Formula & Space group & Theory & Result & experiment \\
\hline
Y5In2As & Amm2 & r2SCAN, from the Fermi surface & mean plasma frequency 1.02 eV & - \\
LiLaTi2O6 & Cmmm & r2SCAN meta-GGA & formation energy -3.32 eV per atom & - \\
SrMg3Hg & No. 129 & r2SCAN meta-GGA & magnetic moment 0.00 μB per atom & - \\
SrCu4Se4 & No. 166 & r2SCAN meta-GGA & formation energy -0.57 eV per atom & - \\
HfGeTe4 & No. 31 & r2SCAN meta-GGA & electron effective mass 0.54 electron masses & - \\
YSeI & No. 59 & rev-vdW-DF2 & theoretical band gap 2.06 eV & - \\
La3VSb5 & No. 193 & r2SCAN+rVV10 & formation energy -1.06 eV per atom & - \\
ScBe & Pm-3m & r2SCAN meta-GGA & density 2.80 g/cm³; energy above competing phases 66 meV/atom; cohesive energy 3.97 eV/atom; states at Fermi level 0.69 per eV per atom & - \\
Na8PdBi7Sb2 & No. 123 & r2SCAN+rVV10 & theoretical band gap 0.00 eV & - \\
ScF3 & No. 191 & r2SCAN meta-GGA & formation energy -4.25 eV per atom & ScF3 (Pm-3m): formation enthalpy = -1629.2 kJ/mol (298 K) \\
KNa2AgBr4 & P4/mmm & r2SCAN+rVV10 & static dielectric constant 15.1 & - \\
Cd2Cl3 & No. 12 & r2SCAN+rVV10 & lowest optical vibration at Γ 29 cm⁻¹; highest vibration at Γ, with the longitudinal shift 237 cm⁻¹ & - \\